DFT results

crystal, case, theory, remark, result
(2×1)-reconstructed Ge(100) surface with each dimer atom capped by a single H, "etch step (*Ge)GeF3 + HF(g) + HF(g) → *GeH + GeF4(g) + HF(g) (HF breaking the last Ge-Ge back bond, with a second HF as the proton's relay; once the site has reacted with 2 HF), simulation box with 1.28 nm² in-plane area", r2SCAN+rVV10, this method missed its lab check on barriers; a barrierless path may exist; a better way to the gas may need less; other bonds change too; the products lie above the transition state; the saddle covers only part of the step, "effective activation energy Ea,eff (largest rise from any state to any subsequent state, desorption included) 2.46 eV"
amorphous SiO2 with 4.1 OH per nm², "H2 adsorbed on a full inhibitor layer of butylphosphonic acid (bound by BuPO3H2 + OH* → PC4H10O3* + H2O; 3.4 per nm²), 1.45 nm² cell", HSE06-D3(BJ)//r2SCAN+rVV10, r2SCAN+rVV10 missed its lab check on layers' densities and losses; one patch of a glass that a learned potential made; the slab has a lower form, energy change on adsorption of the intact molecule (negative if bound) -0.14 eV
polar orthorhombic (Pca21) ZrO2 with Be on 3.12% of the cation sites and compensating vacancies on 1.56% of the O sites, "(001) film at -2% biaxial strain, one quasi-random Zr31BeO63 cell", r2SCAN+rVV10, -, mean BEC of Be 2.02 e; mean BEC of Zr 5.37 e; mean BEC of O -2.67 e
wurtzite GaN, "Ga_i, charge +2, spin 1/2, about C3v symmetry, nucleus: Ga with 3 N at 1.94 to 1.95 Å and 6 Ga at 2.43 to 2.51 Å, part of the defect and with the most spin", HSE06, the isotropic part lacks core polarization, ⁶⁹Ga A-tensor eigenvalue of least magnitude 3892 MHz; ⁶⁹Ga A-tensor eigenvalue of intermediate magnitude 3892 MHz; ⁶⁹Ga principal hyperfine coupling constant (largest in magnitude) 4126 MHz
zinc-blende AlSb, "N_Sb, atoms exchanged with reservoirs of the pure elements", r2SCAN+rVV10 with HSE06 band edges, not checked against measurements, formation energy with the Fermi level at midgap 0.42 eV; defect charge state q (EF at midgap) 0.00 e
ferroelectric orthorhombic HfO2, "V_Hf, defect charge -1, electron spin 1/2, point symmetry ~C1", r2SCAN on HSE06 geometries, the state is in doubt; the electron may be partly the host's own, total spin-up minus spin-down population of the Hf atoms 0.00 electrons; total spin-up minus spin-down population of the O atoms 1.00 electrons
a free-standing (100) film of 6 cation layers cut from β (C2/m) Ga2O3, "indexed on a 12.2 × 3.0 × 5.8 Å cell, 2×1 cell, with 1 × (O added as a peroxide) on each face per 35 Å² cell", r2SCAN+rVV10, not checked against measurements, "⟨q_Bader⟩ of cations in cation layer 1 (surface layer = 1, average of both faces) 1.95 e; ⟨q_Bader⟩ of cations in cation layer 2 (surface layer = 1, average of both faces) 1.96 e; ⟨q_Bader⟩ of cations in cation layer 3 (surface layer = 1, average of both faces) 1.96 e"
amorphous SiBCN with 8% H (modelled as Si28B24N54C8H10), "reaction B-C + H2 → B-H + H-C of one molecule with one B-C bond, at one 1.72 Å bond picked for a low transition state, with the attacked B bonded to 1 N and 2 C, and the leaving C to 4 B at angles of 87°, 109° and 119° to the bond", PBE0-D3(BJ) on r2SCAN+rVV10 geometries, the glass is a bond-switching model; this glass's gap and easiest reactions may be those of defects, "calculated electronic gap of the cell at k = 0 before the gas molecule enters 3.82 eV; calculated cell bandgap at the Γ point with the molecule adjacent, prior to reaction 3.82 eV; calculated gamma-point energy gap of the simulation cell at the TS geometry 3.81 eV; calculated cell bandgap at the Γ point after the reaction 3.76 eV"
S-substitutional As in freestanding ML 1T-SnS2, -, dielectric-dependent range-separated hybrid r2SCAN, one charge is never the lowest in HSE06 (negative U); such values missed their lab check, (+/0) level relative to the valence band maximum 1.75 eV; (+/0) level's depth below the conduction band minimum 1.84 eV; vacuum-referenced (+1/0) charge transition level -6.28 eV; (0/-) level relative to the valence band maximum 1.85 eV; (0/-) level's depth below the conduction band minimum 1.74 eV; vacuum-referenced (0/-1) charge transition level -6.18 eV
clean (-111) surface of monoclinic ZrO2, "ordered monolayer of the thiol C2H6S (R-SH → RS* + H*, R = ethyl, H* on a surface anion)", BEEF-vdW on rev-vdW-DF2 geometries, "this kind of calculation missed its lab check; at one density or more, protons moved, so the layer isn't quite the equation's product", preferred areal density based on per-molecule energy (2.25 versus 4.51) 2.25 molecules/nm²
the gas-phase dissociation FeCpH(CO) → FeCp(CO) + H, -, B2GP-PLYP-D3(BJ)//ωB97X-D3(BJ), not checked against measurements; spin-contaminated, BDE(0 K) 2.62 eV
gaseous ZnCl(Me-amd), "name: chloro(N,N'-dimethylacetamidinato)zinc", ωB97M-V//ωB97X-D3(BJ), not checked against measurements, IP_vert 8.04 eV; adiabatic ionisation energy 7.82 eV; AEA 0.09 eV; negative-ion vertical detachment energy 1.27 eV